Within r²SCAN, the 18 Ga atoms in amorphous In-Ga-O with In:Ga = 3:1 (pristine structure from quench run 7) (remark: not checked against measurements; a learned potential made the glass) is found to have a mean initial-state Ga 1s binding-energy shift (of the 10 bonded to 4 O, relative to the mean of all) of -0.11 eV and a mean initial-state Ga 1s binding-energy shift (of the 6 bonded to 5 O, relative to the mean of all) of 0.12 eV.